First-principles data

formula  space group  case  functional  result
SrRuAgP  #129  neutral vacant ruthenium site, 32-atom supercell  GGA-PBEsol  density of states N(E) averaged over approximately E<sub>F</sub> ± 0.4 eV 0.462 states/eV per atom
Ba<sub>3</sub>Mg<sub>2</sub>Zn  #123  neutral barium-on-magnesium antisite, relative to the pure elements, supercell of 24 atoms  GGA-PBEsol  ΔE<sub>f</sub> 0.46 eV